hybrid DFT (HSE06) run on tetragonal SrNb2Si2C (P4/mmm, tetragonal) (remark: without LO-TO splitting) finished: highest zone-center phonon = 623 cm-1